Calculated properties

trigonal Mg₃Be₃Se₅Te (P3m1) was studied in HSE06 (remark: doubtful), where its mean electron mass equals 0.38 electron masses.
rhombohedral BiAlO₃ (-1% biaxial strain in the (10-10) plane) was studied in r²SCAN, where its mean electron mass equals 0.37 electron masses.
Within LDA, a sheet of magnesium iodide is found to have a mean electron mass of 0.37 electron masses.
trigonal Al₅InP₂As₄ (P3m1) (-1% uniaxial strain along [1-100]) was studied in TM, where its mean electron mass equals 0.33 electron masses.
triclinic C₂ClNO (P-1) (at 0.5 GPa) was studied in MGGAC, where its mean electron mass equals 4.02 electron masses.
tetragonal Al₂Sc₃Ga₂N₇ (I4mm) was studied in PBEsol (remark: doubtful: the gap is so narrow that the bands may be inverted), where its mean electron mass equals 0.19 electron masses.
rhombohedral Zn₃InAlSe₆ (R3) (+3% biaxial strain in the (0001) plane, other dimensions held) was studied in PBEsol, where its mean electron mass equals 0.13 electron masses.
Within rVV10, triclinic C₁₁H₂₄Cl₆Al₂Te₂ (P-1) (remark: doubtful) is found to have a mean electron mass of 4.45 electron masses.
Within GLLB-SC, Rb2ZnSnTe4 (I-42m) is found to have a mean electron mass of 0.38 electron masses.
tetragonal SrGeTe₂ (P4/mmm) was studied in WC (remark: doubtful: the result may have an error that comes from the set-up or the analysis), where its mean electron mass equals 0.13 electron masses.
Within TASK, monoclinic As₂SeOBr₂ (Pm) is found to have a mean electron mass of 0.63 electron masses.
Within TPSS, tetragonal Sr₄MgTe₅ (I4/mmm) is found to have a mean electron mass of 0.36 electron masses.
Within LDA, hexagonal mercury oxide (+2% uniaxial strain along [11-20], other dimensions held) is found to have a mean electron mass of 1.89 electron masses.
Within GFN1-xTB (tight binding), SnSi7C8 (R3m) is found to have a mean electron mass of 0.78 electron masses.
C8H8N2O2 (C2/c) (at 1.5 GPa) was studied in BLYP+D3(BJ), where its mean electron mass equals 1.90 electron masses.
monoclinic GaSb₃S₂Se₂Te₂ (Cm) was studied in r2SCAN+D3(BJ), where its mean electron mass equals 0.29 electron masses.
Within HSE06, rhombohedral CdAl₄Sb₄Se (R3m) is found to have a mean electron mass of 0.14 electron masses.
A sheet of indium(III) chloride (on the lattice of InBr3) was studied in LDA, where its mean electron mass equals 0.72 electron masses.
Within r2SCAN+D3(BJ), monoclinic CCl₃F₃Si (C2/m) (at 2 GPa) is found to have a mean electron mass of 1.66 electron masses.
Within PBEsol, ZrO2 (P42/nmc) (+0.75% shear strain between [100] and [001]) is found to have a mean electron mass of 0.75 electron masses.
Within rev-vdW-DF2, tetragonal carbon dioxide (P4₂/mnm) is found to have a mean electron mass of 0.73 electron masses.
Within r2SCAN+D3(BJ), rhombohedral Al₆Ge₅ (R-3c) is found to have a mean electron mass of 0.21 electron masses.
Within r²SCAN, rhombohedral Cs₃Ag₃As₂ (R-3m) is found to have a mean electron mass of 0.42 electron masses.
monoclinic C₅H₈O₃ (C2/c) was studied in r2SCAN+D4, where its mean electron mass equals 3.25 electron masses.
Within PBEsol, monoclinic Ba₂Zn₂PSbO (Cm) (on the lattice of Ba2Zn2PAsO) (remark: doubtful: the gap is so narrow that the bands may be inverted) is found to have a mean electron mass of 0.20 electron masses.
Within HSE12s, tetragonal Cs₂ScBr₅ (P4/mmm) (remark: doubtful) is found to have a mean electron mass of 2.37 electron masses.
rhombohedral CdAl₄P₄Se (R3m) was studied in PBEsol, where its mean electron mass equals 0.35 electron masses.
Within r2SCAN+D3(BJ), orthorhombic LaSeCl (Pmmn) (on the lattice of YSeCl) (remark: doubtful) is found to have a mean electron mass of 0.91 electron masses.
Within PBEsol, orthorhombic BeCu₂GeS₄ (Ama2) (remark: doubtful: it relaxed to a cell whose proportions differ from the given one's by over 8%) is found to have a mean electron mass of 0.35 electron masses.
Within SCAN, monoclinic BeSnPAs (Cc) is found to have a mean electron mass of 0.32 electron masses.
Within rev-vdW-DF2, monoclinic Au₂B₂S₂TeSe (C2) (remark: doubtful: the gap is so narrow that the bands may be inverted) is found to have a mean electron mass of 0.15 electron masses.
Within r²SCAN, rhombohedral KBa₂O₆Br (R-3) is found to have a mean electron mass of 0.66 electron masses.